Cr3Co7 (space group C2/m) | DFT-HSE06 (remark: doubtful: a missing or small moment may come from starting with too little spin, or none) | density of states within about 0.2 eV of the Fermi level 0.518 states/eV per atom
tetragonal In3AgAu3Sb2 (space group I-4m2, #119), under biaxial strain of -1% in the (110) plane | DFT-r2SCAN | density of states within about 0.2 eV of the Fermi level 0.266 states/eV per atom | energy relative to the unstrained cell 0.798 meV/atom | mean in-plane stress, positive in tension -0.616 GPa